First-principles data

| Crystal | Case | Method | Remark | Initial-state chemical shift of the O 1s binding energy from its mean in the defect-free film [eV] | Defect-induced initial-state shift in the O 1s binding energy of the same atom [eV] |
|---|---|---|---|---|---|
| amorphous InGaZnO4 generated with a cooling rate of 3 K/ps | O atom (bonded to 1 In, 1 Ga and 1 Zn; 3.90 Å from the defect) at interstitial H (charge +1; as a hydroxyl; nearest metals Ga at 2.3 Å, Ga at 2.6 Å, In at 2.8 Å, In at 3.1 Å and In at 3.1 Å) | r2SCAN | not checked against measurements; a learned potential made the glass; without the cell's charged background, about 0.2 eV higher per unit of positive charge; with the core hole its sign may differ | -0.46 | 0.08 |